Simulation summary

When the band of the symmetric C-H stretch of CH3 bonded to Si (3 modes per cell) at the reacting site after the step N-H* + SiMe3(NMe2) → N-SiMe3* + HNMe2 on monoclinic HfO2(001) surface after amination, with 3.8 bridging NH2 per nm² and 3.8 bridging OH per nm² (1.1 nm² surface cell) is calculated with DFT-PBEsol (remark: not checked against measurements; the product may have lower forms), the integrated IR absorption intensity per cell, polarised along the surface normal is 3.0 km/mol.

When the band of the Si-O stretch of O bonded to Mg and Si (the lower in wavenumber of 2 such; one mode per cell) at the reacting site before the step Mg-O-H* + Hf(NMe2)4 → Mg-O-Hf(NMe2)3* + HNMe2 (earlier: MgCp2 binds at O-H and loses Cp as CpH, then H2O replaces the grafted group's Cp with OH, releasing CpH) on (101)-oriented alpha-cristobalite SiO2 with 4.9 Q3 Si-OH surface sites per nm² (1.6 nm² surface cell) is calculated with rev-vdW-DF2 (remark: not checked against measurements; other bonds also changed, which the equation doesn't show), the integrated IR absorption intensity per cell, polarised along the surface normal is 44 km/mol.

When the band of the Si-H stretch of SiH bonded to three Si (the lower in wavenumber of 2 such; one mode per cell) at the reacting site after the step Si-H* + Mo(NtBu)2(NMe2)2 → Si-Mo(NtBu)2(NMe2)* + HNMe2 on H-terminated Si(100)-(2×1) (one H per dimer atom) (1.2 nm² surface cell) is calculated with rev-vdW-DF2 (remark: not checked against measurements; the product may have lower forms), the integrated IR absorption intensity per cell, polarised along the surface normal is 14 km/mol.

We ran r2SCAN+rVV10 on the band of the Mo-N stretch of N bonded to two C and Mo (mixed with the skeletal bend at C bonded to three C and N; the lower in wavenumber of 2 such; one mode per cell) at the reacting site after the step N-H* + Mo(NtBu)2(NMe2)2 → N-Mo(NtBu)2(NMe2)* + HNMe2 on (0001) surface of β-Si3N4 bearing 6.0 NH2 and 6.0 NH per square nanometer (1.5 nm² surface cell) (remark: not checked against measurements; the product may have lower forms; less sure, as it couples to atoms that were held) and found that its integrated IR absorption intensity per cell, polarised along the surface normal is 0.4 km/mol.

When the band of the skeletal bend at N bonded to two C and Ta (mixed with the Ta-N stretch of N bonded to two C and Ta; rock of CH3 bonded to N; one mode per cell) at the reacting site after the step Ta(NMe2)5 → Ta(NMe2)4* + NMe2* on bare ruthenium (0001) substrate (1.0 nm² surface cell) is calculated with DFT-PBEsol (remark: not checked against measurements; another conformer than in r2SCAN+rVV10; the product may have lower forms), the integrated IR absorption intensity per cell, polarised along the surface normal is 5.6 km/mol.

When the band of the antisymmetric C-H stretch of CH2 bonded to C and Ir (one mode per cell) at the reacting site after the step ZnEt* → Zn* + Et* (earlier: ZnEt2 dissociates at its bond to Et) on bare Ir(111) (1.0 nm² cell) is calculated with r2SCAN+rVV10 (remark: not checked against measurements; noisy force constants; the product may have lower forms), the integrated IR absorption intensity per cell, polarised along the surface normal is 0.0 km/mol.

When the band of the antisymmetric deformation of CH3 bonded to Al and Mo (the higher in wavenumber of 2 such; one mode per cell) at the reacting site after the step AlHMe2 → AlMe2* + H* on bare molybdenum (110) substrate (1.1 nm² surface cell) is calculated with DFT-PBEsol (remark: not checked against measurements; the product may have lower forms), the integrated IR absorption intensity per cell, polarised along the surface normal is 3.3 km/mol.

When the band of the bend of OH bonded to Ga and In (the highest in wavenumber of 5 such; one mode per cell) at the reacting site after the step O-SiH2(NEt2)* + H2O → O-SiH2(OH)* + HNEt2 (earlier: SiH2(NEt2)2 binds at O-H and loses NEt2 as HNEt2) on amorphous InGaZnO4 with 6.9 OH per nm² (1.2 nm² cell) is calculated with r2SCAN+rVV10 (remark: not checked against measurements; one small patch, and a learned potential made the glass; the product may have lower forms), the integrated IR absorption intensity per cell, polarised along the surface normal is 7.0 km/mol.

When the band of the symmetric N-C stretch of CH3 bonded to N (3 modes per cell) at the reacting site after the step S-H* + Hf(NMe2)4 → S-Hf(NMe2)3* + HNMe2 on (2×1)-reconstructed Ge(100) surface with each dimer capped by one SH and one H and all SH on the same side of the row (1.3 nm² surface cell) is calculated with DFT-PBEsol (remark: not checked against measurements; the product may have lower forms), the integrated IR absorption intensity per cell, polarised along the surface normal is 27 km/mol.